ferroelectric lithium niobate (space group R3c, no. 161), (11-20) face, 10.3 Å thick
functional: PBE
electron affinity χ: 3.8 eV
observed: LiNbO3 (R3c): electron affinity = 1.5 eV